First-principles data

Compound & Symmetry & Case & Method & Result \\
\hline
wurtzite AlN & P63mc & Hf on Al's site next to Zr on Al's site, charge +1, spin 1/2, about C1 symmetry, nucleus: Al with 4 N at 1.86 to 1.90 Å, 5.4 Å from the atom with the most spin & DD-PBE0 on HSE06 geometries & e²qQ/h of ²⁷Al -3.59 MHz; atomic spin population (Voronoi partitioning) 0.005 electrons \\
α-Al2O3 & R-3c & Ru-on-Al substitution (Ru_Al), charge +1, spin 1, about C1 symmetry, nucleus: Al with 6 O at 1.83 to 2.00 Å, 2.85 Å from the atom with the most spin & hybrid DFT (HSE06) & e²qQ/h of ²⁷Al -2.40 MHz; nuclear quadrupole coupling asymmetry η 0.26; atomic spin population (Voronoi partitioning) 0.001 electrons; spin-up minus spin-down s occupation in the atom's PAW sphere 0.001 electrons \\